Calculated properties

Calculations on Pb3HfSn2S9 (space group Cmmm) with revTPSS (remark: doubtful: it includes the strain energy of another functional's geometry) yield a formation energy from the elements of -0.47 eV atom⁻¹.
With PBE+D3(BJ), we obtain for PtVTe₄ (space group P2/m, #10) (under biaxial strain of +1% in the (001) plane) a net spin moment of 0.27 μB/atom.